Calculated properties

AlN, complex formed by substitutional yttrium on the aluminum site and an aluminum monovacancy (Y_Al–V_Al), charge -1, spin 1, about Cs symmetry, nucleus: Al with 4 N at 1.86 to 1.89 Å, 1.86 Å from the atom with the most spin, mean of 2 alike by DD-PBE0 on HSE06 geometries (remark: the isotropic part lacks core polarization) → isotropic ²⁷Al hyperfine coupling a -14.0 MHz, axial ²⁷Al hyperfine coupling b (A∥ = a + 2b) 0.44 MHz
sapphire (Al2O3), substitutional rhenium on the aluminum site (Re_Al), charge -1, spin 1/2, about C1 symmetry, nucleus: Al with 6 O at 1.81 to 1.98 Å, 3.47 Å from the atom with the most spin by HSE06 (remark: the isotropic part lacks core polarization) → isotropic ²⁷Al hyperfine coupling a 11.4 MHz, axial ²⁷Al hyperfine coupling b (A∥ = a + 2b) 0.95 MHz